Calculated properties

According to GGA-PBEsol, diffusion of the As interstitial or interstitialcy along the Σ13 (510)[001] symmetric tilt grain boundary in diamond-cubic Si (in the 0 charge state) (remark: not checked against measurements) has an E(segregated defect) − E(same defect in bulk Si) of -1.89 eV.